{"compound": "Cu3AgSO", "space_group": "R3m", "method": "DFT (r2SCAN)", "mean electron mass [electron masses]": 0.64}
{"compound": "Au3NaK2Sb2", "space_group": "R-3m", "method": "DFT (PBE)", "mean electron mass [electron masses]": 0.28}
{"compound": "TiSiO4", "space_group": "F-43m", "method": "AM05", "remark": "doubtful", "mean electron mass [electron masses]": 3.66}
{"compound": "PbTiCl6", "space_group": "R3", "system": "sheet, 2 layers", "method": "DFT-LDA", "mean electron mass [electron masses]": 3.77}